Computed values

Within transition-state theory on ωB97M-V//r2SCAN+rVV10, the reaction MoO2(acac)* + H2 → MoHO(OH)(acac)* on β-Si3N4(0001) with 6.0 OH and 6.0 NH per nm², carrying the product of O-H* + MoO2(acac)2 → O-MoO2(acac)* + Hacac (1.50 nm² slab cell, gas phase at 10 Pa) (remark: not checked against measurements; the product can fall back, so it assumes a further step that takes 1 s; the slab has a lower form; with estimated vibrations) is found to have a log10 of the net rate per site in s⁻¹, ignoring competing reactions (150 °C) of -17.1, a log10 of the net rate per site in s⁻¹, ignoring competing reactions (250 °C) of -14.9, a log10 of the net rate per site in s⁻¹, ignoring competing reactions (350 °C) of -14.4 and a log10 of the net rate per site in s⁻¹, ignoring competing reactions (450 °C) of -14.0.

The reaction Ru(tmm)(CO)3 → Ru(tmm)(CO)2* + CO (Ru(tmm)(CO)3 = tricarbonyl(trimethylenemethane)ruthenium) at a full inhibitor layer of acetic acid (bound by AcOH + OH* → C2H3O2* + H2O; 3.4 per nm²) on amorphous SiO2 surface bearing 4.1 OH groups per nm² (1.45 nm² slab cell, gas phase at 10 Pa) was studied in transition-state theory on ωB97M-V//r2SCAN+rVV10 (remark: not checked against measurements; from a constrained structure, not a true saddle; one patch of a glass that a learned potential made; the constraint may raise the top; the slab has a lower form; with estimated vibrations), where its log10 of the net rate per site in s⁻¹, ignoring competing reactions (150 °C) equals -14.7, its log10 of the net rate per site in s⁻¹, ignoring competing reactions (250 °C) equals -12.2 and its log10 of the net rate per site in s⁻¹, ignoring competing reactions (350 °C) equals -10.5.

The reaction HfCpCl3 → Hf(C5H5)Cl2* + Cl* (HfCpCl3 = trichloro(cyclopentadienyl)hafnium) on bare Ru(0001) surface (1.01 nm² slab cell, gas phase at 10 Pa) was studied in transition-state theory on rev-vdW-DF2//r2SCAN+rVV10 (remark: this method missed its lab check on sticking probabilities; the adsorbed molecule has a nearly broken bond; the product can fall back, so it assumes a further step that takes 1 s), where its log10 of the net rate per site in s⁻¹, ignoring competing reactions (150 °C) equals -4.9, its log10 of the net rate per site in s⁻¹, ignoring competing reactions (250 °C) equals -3.9, its log10 of the net rate per site in s⁻¹, ignoring competing reactions (350 °C) equals -3.2 and its log10 of the net rate per site in s⁻¹, ignoring competing reactions (450 °C) equals -2.7.

Within transition-state theory on r2SCAN+rVV10, the reaction Ru(tmm)(CO)3 → Ru(tmm)(CO)3* (between the inhibitors; Ru(tmm)(CO)3 = tricarbonyl(trimethylenemethane)ruthenium) at a full inhibitor layer of butanal (bound by butanal → C4H7O* + ½ H2; 4.0 per nm²), less one molecule per cell, on bare W(110) surface (1.48 nm² slab cell, gas phase at 10 Pa) (remark: not checked against measurements; from a constrained structure, not a true saddle; the inhibitors move aside, over an unknown barrier; the top may be a constrained point on the way into the layer; with estimated vibrations) is found to have a log10 of the net rate per site in s⁻¹, ignoring competing reactions (150 °C) of -1.6, a log10 of the net rate per site in s⁻¹, ignoring competing reactions (250 °C) of -2.0 and a log10 of the net rate per site in s⁻¹, ignoring competing reactions (350 °C) of -2.2.